Simulation summary

We ran r²SCAN+rVV10 on tricarbonyl(trimethylenemethane)ruthenium adsorbed on a full inhibitor layer of trimethoxy(propyl)silane (bound by Si(nPr)(OMe)3 → SiC5H13O2* + CH3O*; 1.7 per nm²), less one molecule per cell, on clean (100) surface of TiN (cell footprint 1.78 nm²) and found that its minimum interatomic distance between O of the adsorbed molecule and Ti of the substrate surface is 2.14 Å, its minimum interatomic distance between C of the adsorbed molecule and Ti of the substrate surface is 2.14 Å, its height of the precursor Ru atom above the topmost heavy atom of the undisturbed layer is -1.1 Å and its net Bader charge of the adsorbed molecule is -1.21 e.